Computed values

Compound; Symmetry; Theory; Result
LaYW2C3; Cm, monoclinic; r2SCAN; "44 component of the elastic stiffness tensor in Voigt notation 91.0 GPa; 55 component of the elastic stiffness tensor in Voigt notation 113 GPa; 66 component of the elastic stiffness tensor in Voigt notation 102 GPa; 15 component of the elastic stiffness tensor in Voigt notation 11.7 GPa; 25 component of the elastic stiffness tensor in Voigt notation 6.3 GPa; 35 component of the elastic stiffness tensor in Voigt notation 55.7 GPa"
Zr2ON2; P1; r2SCAN; "11 component of the elastic stiffness tensor in Voigt notation 348 GPa; 12 component of the elastic stiffness tensor in Voigt notation 140 GPa; 13 component of the elastic stiffness tensor in Voigt notation 147 GPa; 22 component of the elastic stiffness tensor in Voigt notation 339 GPa; 23 component of the elastic stiffness tensor in Voigt notation 150 GPa; 33 component of the elastic stiffness tensor in Voigt notation 352 GPa"
ZnInGaTe2Se2; C2, monoclinic; r2SCAN+rVV10; "44 component of the elastic stiffness tensor in Voigt notation 31.0 GPa; 55 component of the elastic stiffness tensor in Voigt notation 14.6 GPa; 66 component of the elastic stiffness tensor in Voigt notation 28.2 GPa; 15 component of the elastic stiffness tensor in Voigt notation -0.1 GPa; 25 component of the elastic stiffness tensor in Voigt notation 0.1 GPa; 35 component of the elastic stiffness tensor in Voigt notation 1.0 GPa"
Pt5SiSb; P4/mmm, tetragonal; r2SCAN; "11 component of the elastic stiffness tensor in Voigt notation 284 GPa; 12 component of the elastic stiffness tensor in Voigt notation 220 GPa; 13 component of the elastic stiffness tensor in Voigt notation 159 GPa; 33 component of the elastic stiffness tensor in Voigt notation 266 GPa; 44 component of the elastic stiffness tensor in Voigt notation 2.6 GPa; 66 component of the elastic stiffness tensor in Voigt notation 120 GPa"